Calculations on N replacing O near the interface of an amorphous Al2O3 layer on amorphous InGa3Zn2O8 (6.3 Å into the a-InGa3Zn2O8 from interface 1) with HSE06 (remark: one site in one model; a metastable level; the glass itself may hold the carrier; includes a wider rearrangement of the stack; its depth differs with its charge; this method missed its lab check) yield an E(+2/+1) − E_V, with E_V of amorphous InGa3Zn2O8 of 2.15 eV.